DFT-r2SCAN gives potassium osmium cadmium hydride (K₂OsCdH₆) (P3̄m1, #164) a 1s orbital population per H atom (occupied states) of 1.3 and an occupied H 1s band centre relative to the VBM of -3.44 eV.
r2SCAN+rVV10 shifted to the HSE06 gap gives Rb4Br3Cl (Pm-3m) an absorption threshold for vertical transitions at α = 10 μm⁻¹ of 6.48 eV, a direct absorption coefficient at 589 nm of 0.00 per μm and a limiting efficiency of a 0.5-micrometre-thick solar cell based on the direct absorption spectrum of 0.0 %.
DFT-HSE06 gives Mn₂O₇Si₂ (Cmcm, #63) a calculated energy band gap of 3.16 eV.
DFT-r2SCAN gives Sr₂CaMg₃ intermetallic (P4/mmm, #123) a L* of 82, a colour parameter a* of -6, a yellowness (b*) of 2 and a chroma in the CIE L*a*b* colour space of 7.
r2SCAN+rVV10 gives MnZrSe3 (P21/m) an effective hole mass 14° away from the [101̄] direction of 0.38 m0, a hole effective mass along the b axis of 0.88 m0 and an effective hole mass 6° away from the [101] direction of 2.0 m0.
r2SCAN+U+rVV10 predicts that potassium silver vanadium chloride (K₂AgVCl₆) (C2/m, #12) has a splitting between the top valence band and the next same-spin band of 0.00 eV.
DFT-r2SCAN predicts that platinum gold sulfide (Pt₂AuS₄) (P2/m, #10) has an electron effective mass m* of 0.33 m0.
DFT-r2SCAN predicts that CaAuZn₁₁ intermetallic (C2/m, #12) has an unscreened Drude plasma frequency ħω_p of 6.10 eV, an unscreened plasma energy (minimum over polarisation directions) of 5.42 eV, a lowest volume plasmon energy Ep of 11.61 eV, a −Re(ε)/Im(ε) at a wavelength of 633 nm of 0.65, a solar absorptance of an opaque sample of 24 % and a luminous transmittance T_lum for a 10 nm thin film of 17 %.